First-principles data

| Formula | Space group | Theory | Result |
|---|---|---|---|
| Cl5Cs2FGe | I4mm | r2SCAN+rVV10 | electron mass (in the ab plane) 0.64 m_e; electron mass (along c) 0.80 m_e |
| LiZnAsO4 | R3 | DFT-r2SCAN | electron mass (in the ab plane) 0.47 m_e; electron mass (along c) 0.45 m_e |
| ReBrCl3 | C2/m | r2SCAN+rVV10 | electron mass (normal to the bc plane) 2.5 m_e; electron mass (along c) 2.6 m_e; electron mass (along b) 9.0 m_e |
| GdO3V | Pc | r2SCAN+U | electron mass (along c) 0.72 m_e; electron mass (along b) 1.4 m_e; electron mass (along a) 15 m_e |
| BaCaS2 | P4/nmm | r2SCAN+rVV10 | electron mass (in the ab plane) 0.33 m_e; electron mass (along c) 4.6 m_e |
| BSe3Sn | P1 | r2SCAN+rVV10 | electron mass (at 6° from the normal to the bc plane) 0.28 m_e; electron mass (at 22° from c) 2.1 m_e; electron mass (at 15° from b) 3.7 m_e |
| BiC2NaO6 | Pmc2_1 | DFT-r2SCAN | electron mass (along b) 0.85 m_e; electron mass (along a) 0.92 m_e; electron mass (along c) 5.0 m_e |
| C4H6MnN6O3 | P21/c | r2SCAN+rVV10 | electron mass (along c) 1.6 m_e |
| CsRbCuF4 | Cmcm | DFT-r2SCAN | electron mass (along c) 4.7 m_e; electron mass (along a) 4.7 m_e |
| Bi2CaSr2 | P-3m1 | r2SCAN+rVV10 | electron mass (in the ab plane) 0.14 m_e; electron mass (along c) 0.13 m_e |
| C10H18BrNO4S | P2_1 | r2SCAN+rVV10 | electron mass (at 8° from a) 9.8 m_e; electron mass (along b) 13 m_e |
| Mg4HgS5 | R3m | DFT-r2SCAN | electron mass (in the ab plane) 0.23 m_e; electron mass (along c) 0.73 m_e |